Computed values

compound & method & heat of formation [eV/atom] & experiment \\
\hline
L11 silver antimony telluride & r²SCAN+rVV10 & -0.1 & AgSbTe2 (Fm-3m): formation enthalpy = -44.5 kJ/mol (298 K, EMF) \\